DFT results

When ScInO3 in R3c is calculated with r2SCAN meta-GGA, the conduction-band effective mass is 0.40 m₀.

When ordered Sc0.5Al0.5N in Cm (uniaxial [001] strain of +3%, laterally clamped) is calculated with DFT (PBE) (remark: doubtful), the direction-averaged hole mass m_h (harmonic mean) is 2.355 m₀.

When lithium osmate (LiOsO3) in R-3c ((0001) in-plane biaxial strain of +1.5%) is calculated with RPBE, the DOS near E_F (about ±0.2 eV) is 0.526 states/eV per atom.

We ran r2SCAN meta-GGA on ordered Cs0.5Rb0.5PbBr3 in P4/mmm and found that its direction-averaged hole mass m_h (harmonic mean) is 0.163 m₀.

We ran optB86b-vdW on ordered Mg0.5Cd0.5Se0.25Te0.75 in C2 and found that its direction-averaged hole mass m_h (harmonic mean) is 0.296 m₀.

We ran SCAN on MoCrO4 in Cmmm (remark: doubtful: the cell's symmetry or starting geometry may have kept it from a lower structure) and found that its DOS near E_F (about ±0.4 eV) is 0.140 states/eV per atom and its maximum local spin moment is 2.707 Bohr magnetons.

We ran DFT-LDA on ordered Ga0.25In0.25Al0.5N in P2/m and found that its volume per atom is 10 Å3/atom.

When ZrGeTe in P4/nmm is calculated with DFT (PBE), the frequency of the lowest Γ-point optical mode (negative values denote imaginary frequencies) is 74.49 1/cm.